Simulation summary

[r²SCAN+U] Ba4YNp3O12 [C2/m]: formation energy = -3.44 eV per atom
[DFT-r2SCAN] Y₂PdZn₃ [Pmm2]: unscreened plasma energy of free electrons = 4.61 eV, least unscreened plasma energy over polarisations = 4.23 eV, lowest plasmon = 12.59 eV, plasmonic quality −ε1/ε2 at 633 nm = 1.1, sunlight absorbed by an opaque piece = 30 %, daylight through a 10 nm film = 42 %